Task: estimate the r²SCAN+U result for Mn1 O12 S3 Ti1 (space group #161) (temp. 300 K).
Answer: percent 4-phonon contribution to τ⁻¹ of heat-carrying phonons 10 and percentage contribution of tunneling to thermal conductivity 27

Task: estimate the DFT-r2SCAN result for Cu1 Mg1 O12 P4 (space group #15) (temp. 300 K).
Answer: percent 4-phonon contribution to τ⁻¹ of heat-carrying phonons 18 and percentage contribution of tunneling to thermal conductivity 20

Q: What does DFT-r2SCAN give for beryllium hydroxide (Be(OH)2) (space group #19) (temp. 300 K)?
A: The percent 4-phonon contribution to τ⁻¹ of heat-carrying phonons is 4 and the percentage contribution of tunneling to thermal conductivity is 3.

Q: What does DFT-r2SCAN give for sulphohalite (Na6(SO4)2ClF) (temp. 300 K)?
A: The percent 4-phonon contribution to τ⁻¹ of heat-carrying phonons is 18 and the percentage contribution of tunneling to thermal conductivity is 18.